Simulation summary

formula & system & theory & remark & infrared intensity (per cell, field normal to the surface) [km/mol] \\
\hline
α-cristobalite SiO2(101) with 4.9 single silanols per nm² & band of the bend of OH bonded to Hf and Si (mixed with the Si-O stretch of OH bonded to Si; bend of OH bonded to Si; the higher in wavenumber of 2 such; 2 modes per cell) at the reacting site before the step Hf-O-H* + SiCl4 → Hf-O-SiCl3* + HCl (earlier: HfCl4 binds at O-H and loses Cl as HCl, then H2O replaces the grafted group's Cl with OH, releasing HCl (three times)), 1.6 nm² cell & rev-vdW-DF2 & not checked against measurements & 16 \\